DFT results

compound; system; method; remark; result
missing oxygen atom with 2 added hydrogen atoms near the interface of o-Hf0.5Zr0.5O2(100) on a-Al2O3; 0.7 Å from interface 1 on the amorphous Al2O3 side; HISS; "one site in one model; the passivant doesn't stay bonded at the defect; the same calculation in HSE06 missed its lab check"; ε(+4/+2) − E_VBM (orthorhombic Hf0.5Zr0.5O2) 3.21 eV
O atom in an interstitial position near the boundary between orthorhombic Hf0.5Zr0.5O2(100) and amorphous SiO2; 1.6 Å into the orthorhombic Hf0.5Zr0.5O2 from interface 2, bonded to 2 Hf + 1 O + 1 Zr at charge +2, bonded to 1 Hf + 2 Zr at charge -2; HSE06; "one site in one model; includes a wider rearrangement of the stack; the defect moves or rebonds away from this site; this method missed its lab check"; "ε(0/-2) − E_VBM (orthorhombic Hf0.5Zr0.5O2) 2.14 eV; E_CBM(orthorhombic Hf0.5Zr0.5O2) − ε(0/-2) 3.43 eV; thermodynamic transition level ε(0/-2) relative to the valence band maximum of amorphous SiO2 2.57 eV; trap level (0/-2) below E_C of a-SiO2 4.90 eV"